Calculated properties

| Compound | Symmetry | Case | Functional | Remark | E<sub>vac</sub> − E<sub>F</sub> [eV] |
|---|---|---|---|---|---|
| Zr2Ni4GaSb | P-3m1 | (10-10) surface, 7.1 Å film | HSE03+SOC | - | 3.7 |
| Bi<sub>2</sub>La<sub>6</sub>Zn | P-62m, hexagonal | (10-10)-oriented surface, 22.4 Å film | r²SCAN+D3(BJ) | - | 2.8 |
| Co<sub>2</sub>CuNi | I-4m2, tetragonal | (100)-oriented surface, 7.0 Å film | PBEsol | - | 4.9 |
| AgPd<sub>2</sub>Sr<sub>2</sub> | P4/mbm, tetragonal | (100)-oriented surface, 18.5 Å film | r²SCAN | - | 2.4 |
| BaPdRhSb<sub>2</sub> | - | (100)-cut slab, about 9 Å thick (on the ordered crystal's own axes), with Ni for the outermost Rh | HSE06 | - | 3.9 |
| ordered PtS<sub>0.5</sub>Se<sub>1.5</sub> | - | As at the Se position (As<sub>Se</sub>) (site 2 of 2) in a sheet, 1 in 12 | HSE06 | doubtful | 5.7 |
| palladium tetrafluoride (PdF<sub>4</sub>) | - | Co at the Pd position (Co<sub>Pd</sub>) in a sheet, 1 in 4 | MGGAC | - | 10.0 |
| HfS<sub>2</sub>Te<sub>2</sub>Zr | P2/m, monoclinic | ultrathin sheet, 3 layers | rev-vdW-DF2 | - | 5.2 |
| Au<sub>5</sub>GaSc<sub>6</sub> | Cmmm, orthorhombic | (010)-oriented surface, 7.1 Å film | PBEsol | - | 3.8 |
| HfSe<sub>3</sub>Te<sub>3</sub>Zr<sub>2</sub> | - | ultrathin sheet | vdW-DF3-opt2 | - | 5.2 |
| YPt2Si | Pnma | (100) surface, 7.3 Å film | r²SCAN+SOC | - | 4.9 |
| Mo<sub>4</sub>NbW<sub>2</sub> | I4mm, tetragonal | (100)-oriented surface, 7.9 Å film | r²SCAN | - | 4.0 |
| AgGeSc | P-6m2, hexagonal | (11-20)-oriented surface, 8.6 Å film | r²SCAN+SOC | - | 4.2 |
| Au8Sb | - | (110) film, about 13 Å thick, with Ag for the outermost Au | HISS | - | 4.2 |
| fcc ruthenium monohydride | - | (110)-oriented surface, 8.4 Å film | r²SCAN+SOC | - | 4.3 |
| Ir2Zn2B | P4/mbm | (100) surface, 11.3 Å film | r²SCAN+SOC | - | 4.3 |
| NbPd<sub>8</sub> | I4/mmm, tetragonal | (100)-oriented surface, 8.2 Å film | HSE06 | - | 4.7 |
| AgGa<sub>2</sub>Rh<sub>2</sub> | P4/mbm, tetragonal | (100)-oriented surface, 10.6 Å film | r²SCAN+D3(BJ)-ATM | - | 4.5 |
| Li<sub>2</sub>NiO<sub>2</sub> | - | (0001)-cut slab, about 10 Å thick, with Ag for the outermost Li | PBEsol | - | 4.9 |
| SrNi2Ga2 | Fddd | (001) surface, 9.4 Å film | r²SCAN+rVV10 | - | 3.6 |
| Co<sub>5</sub>Mo | P-62m, hexagonal | (10-10)-oriented surface, 7.5 Å film | vdW-DF2 | - | 4.9 |
| Pt<sub>2</sub>Sc<sub>3</sub> | P-3m1, trigonal | (10-10)-oriented surface, 15.7 Å film | r²SCAN+rVV10 | - | 3.9 |
| AgS<sub>6</sub>Ti<sub>3</sub> | R-3, rhombohedral | (11-20)-oriented surface, 5.8 Å film | r²SCAN+D3(BJ)-ATM | - | 5.0 |
| Cu<sub>5</sub>Pd<sub>6</sub>V | Cmmm, orthorhombic | (010)-oriented surface, 17.5 Å film | PBEsol | - | 4.8 |
| Ge<sub>4</sub>ScTi | Amm2, orthorhombic | (010)-oriented surface, 7.5 Å film | r²SCAN | - | 4.3 |
| Ca<sub>5</sub>Pd<sub>4</sub>Rh | P4/mmm, tetragonal | (110)-oriented surface, 5.0 Å film | MVS | - | 2.7 |
| In<sub>3</sub>Se<sub>2</sub> | R-3m, rhombohedral | (10-11)-oriented surface, 7.0 Å film | HSE06 | - | 4.6 |
| Hf4TiN5 | I4/m | (001) surface, 4.5 Å film | r²SCAN+SOC | - | 2.8 |
| PSe<sub>3</sub>Sn<sub>4</sub> | I4/mmm, tetragonal | (100)-oriented surface, 11.6 Å film | HSE06 | - | 4.4 |
| AlCu<sub>6</sub> | R-3m, rhombohedral | (11-20)-oriented surface, 3.9 Å film | r²SCAN+D3(BJ)-ATM | - | 4.5 |
| TaTi2SiC4 | P3m1 | (11-20) surface, 8.2 Å film | PBEsol | - | 3.6 |
| Bi<sub>2</sub>HgSn<sub>2</sub> | P-1, triclinic | (100)-oriented surface, 4.4 Å film | PBEsol | - | 4.1 |